Simulation summary

Within DFT (r2SCAN), LuCo4P3 (space group P4/mmm) (remark: the magnetic order is undecided) is found to have a magnetic moment of 0.0 μB per atom.

orthorhombic Cs2TaSbO6 (space group Imma, no. 74) was studied in DFT (r2SCAN), where its formation energy equals -2.2 eV per atom.

GdMgAlTe4 (space group I222) was studied in DFT (r2SCAN), where its volume equals 32 Å³ per atom.

Within r²SCAN+rVV10, trigonal potassium hexachloroniobate(V) (space group P312, no. 149) is found to have a calculated band gap of 2.6 eV.

orthorhombic chromium tantalate (space group Cmmm, no. 65) was studied in DFT-PBE, where its formation energy equals -2.4 eV per atom.

cubic germanium phosphide (space group Fm-3m, no. 225) was studied in r²SCAN+rVV10, where its density equals 5.09 g/cm³, its energy above competing phases equals 141 meV/atom, its cohesive energy equals 3.68 eV/atom and its states at Fermi level equals 0.26 per eV per atom. As measured, GeP (tetragonal high-pressure phase (distorted NaCl), quenched, I4mm) has a density of 4.9 g/cm³ (X-ray density).

orthorhombic gallium(III) oxide (space group Pbcn, no. 60) was studied in DFT (r2SCAN), where its magnetic moment equals 0.0 μB per atom.

Within DD-r²SCANH with spin-orbit coupling, trigonal LiLuO2 (space group P3m1, no. 156) is found to have a calculated band gap of 7.3 eV.

monoclinic CsHg2Cl5 (space group C2/m, no. 12) was studied in r²SCAN+rVV10, where its volume equals 29 Å³ per atom.

Within DFT (r2SCAN), tetragonal lithium tetraselenophosphate (space group I-42m, no. 121) is found to have an electronic permittivity by r2SCAN of 4.65.

hexagonal UReB3 (space group P63/mmc, no. 194) was studied in DFT (r2SCAN), where its formation energy equals -0.6 eV per atom.

cubic Mn3SiN4 (space group P-43m, no. 215) was studied in DFT (r2SCAN) (remark: the magnetic order is undecided), where its largest atomic moment equals 3.43 μB, its magnetisation equals 0.41 T and its size of the spin polarisation at Fermi level equals 100 %.